DFT results

initially bare Al(100), then modified (added F: 25.1 per nm²), recoil ejection of F from the surface, kick along the outward normal to the F atom, which has 2 F-Al bonds to the surface and is outermost, 1.27 nm² cell at 0 K, one trajectory after a recoil of 9.64 eV | r2SCAN molecular dynamics (remark: the fragment may still share charge with the slab where its flight was stopped) | upward displacement of the F atom at 5.58 fs 0.54 angstrom | upward displacement of the F atom at 11.89 fs 1.07 angstrom | upward displacement of the F atom at 18.01 fs 1.51 angstrom | upward displacement of the F atom at 26.65 fs 2.05 angstrom | upward displacement of the F atom at 36.89 fs 2.58 angstrom